{"formula": "V4AlMg2LiO8", "sg": "C222", "xc": "r2SCAN+U", "electron mass in the lightest direction [mₑ]": 0.41, "electron mass in the heaviest direction [mₑ]": 0.50, "electrons' distance to the next band at their edge [eV]": 0.40, "electrons' least distance to the next band, among the states near their edge [eV]": 0.30, "distance from the electrons' edge to the other spin's [eV]": 0.11, "hole mass in the lightest direction [mₑ]": 1.38}
{"formula": "UCoSrBaO6", "sg": "P-1", "xc": "r2SCAN+U", "remark": "or more", "electron mass in the lightest direction [mₑ]": 50.00, "electron mass in the heaviest direction [mₑ]": 50}
{"formula": "Ga4BaO7", "sg": "P63/m", "xc": "r2SCAN", "electron mass in the lightest direction [mₑ]": 0.31, "electron mass in the heaviest direction [mₑ]": 0.35, "electrons' distance to the next band at their edge [eV]": 1.34, "electrons' least distance to the next band, among the states near their edge [eV]": 0.97, "distance from the electrons' edge to the other spin's [eV]": 0.00, "hole mass in the lightest direction [mₑ]": 1.85}
{"formula": "Ga3Cu3Si5P8S4", "sg": "I-4", "xc": "a calculation of effective masses (r2SCAN on HSE06's structure, without spin-orbit coupling)", "electron mass in the lightest direction [mₑ]": 0.35, "electron mass in the heaviest direction [mₑ]": 9.78, "density-of-states mass of the electrons [mₑ]": 1.02, "electrons' distance to the next band at their edge [eV]": 0.04, "electrons' least distance to the next band, among the states near their edge [eV]": 0.03, "distance from the electrons' edge to the other spin's [eV]": 0.00}